Calculated properties

Compound  Symmetry  Theory  Formation energy [eV/atom]  measured
Zr2S  Pnma  r2SCAN+rVV10  -1.25  -
MgTb2S4  Fd-3m  r2SCAN meta-GGA  -2.18  -
Mo3VHfScC6  P-6c2  r2SCAN meta-GGA  -0.47  -
SnNiZr10Sb4  I422  r2SCAN meta-GGA  -0.70  -
lanthanum(III) molybdate (La2Mo3O12)  C2/c  HSE06 hybrid DFT  -2.56  formation enthalpy = -4324 kJ/mol (monoclinic)
CsNi4P3  P4/mmm  r2SCAN meta-GGA  -0.53  -
NiAs-type lanthanum monoiodide  -  r2SCAN+rVV10  -1.29  -
Ir2Ta  Pnma  DFT-LDA  -0.62  -